## reaction cyclo[C(CH3)(NCH3)N(CH3)Si]* → SiN(C(CH3)(NCH3))(CH3)* on Ru(10-11)
r2SCAN+rVV10//rev-vdW-DF2 results
remark: not checked against measurements; a pose with a barely broken bond is lower
reaction energy with each species adsorbed separately: -0.46 eV